InGaZnO4 in the amorphous phase, Ga atom (neighbours O at 1.82, 1.90, 1.93 and 2.16 Å; H at 1.79 Å; nearest metal Zn at 2.99 Å; 1.79 Å from the defect) at an O vacancy holding one H (charge +1; as H on metal; the missing O was bonded to 1 In, 2 Ga and 1 Zn; nearest metals Ga at 1.9 Å, Zn at 2.1 Å, In at 2.3 Å, Ga at 2.5 Å and Ga at 2.9 Å) / LAK on r²SCAN geometries (remark: such values missed their lab check; a learned potential made the glass) / gallium-71 quadrupolar coupling C_Q: 20.2 MHz / quadrupolar asymmetry: 0.72
a-InGaZnO (In:Ga:Zn = 4:1:1), Ga atom (with a share of the trapped electrons; neighbours O at 1.81, 1.87 and 1.93 Å; nearest metal In at 2.90 Å; 1.49 Å from the defect) at an O vacancy (charge 0; the missing O was bonded to 3 In and 1 Ga; nearest metals Ga at 1.5 Å, In at 1.8 Å, In at 2.3 Å, In at 2.8 Å and In at 3.8 Å) / r2SCAN meta-GGA (remark: such values missed their lab check; a learned potential made the glass) / gallium-71 quadrupolar coupling C_Q: -20.7 MHz / quadrupolar asymmetry: 0.73
a-InGaZnO (In:Ga:Zn = 1:3:2), Ga atom (bonded to 4 O; 3.05 Å from the defect) at an O vacancy (charge 0; the missing O was bonded to 1 In, 1 Ga and 1 Zn; nearest metals Zn at 1.5 Å, Ga at 1.6 Å, In at 2.5 Å, Ga at 3.1 Å and Ga at 3.1 Å) / LAK on r²SCAN geometries (remark: such values missed their lab check; a learned potential made the glass) / gallium-71 quadrupolar coupling C_Q: 17.1 MHz
amorphous Ga2O3, Ga atom (bonded to 5 O; 2.97 Å from the defect) at an O vacancy (charge 0; the missing O was bonded to 3 Ga; nearest metals Ga at 1.4 Å, Ga at 1.6 Å, Ga at 2.1 Å, Ga at 3.0 Å and Ga at 3.4 Å) / HSE06 on r²SCAN geometries (remark: such values missed their lab check; a learned potential made the glass) / gallium-71 quadrupolar coupling C_Q: 15.9 MHz